Computed values

SiH3Cl on the Si-terminated IrSi(011) surface (axes b < a < c) | detailed balance with unit sticking on optB88-vdW//rev-vdW-DF2 (remark: the same calculation in rev-vdW-DF2 missed its lab check on binding energies; some starts fell apart, so it may be short-lived) | log10 of the thermal desorption rate constant k_des in s⁻¹ at 200 °C: 10.9 | log10 of the thermal desorption rate constant k_des in s⁻¹ at 300 °C: 11.5 | log10 of the thermal desorption rate constant k_des in s⁻¹ at 400 °C: 11.9
NiCp2 adsorbed on Ni/Si-terminated NiSi(010) (axes b < a < c) | detailed balance with unit sticking on optB88-vdW//rev-vdW-DF2 (remark: the same calculation in rev-vdW-DF2 missed its lab check on binding energies) | log10 of the thermal desorption rate constant k_des in s⁻¹ at 200 °C: -2.6 | log10 of the thermal desorption rate constant k_des in s⁻¹ at 300 °C: 1.2 | log10 of the thermal desorption rate constant k_des in s⁻¹ at 400 °C: 3.7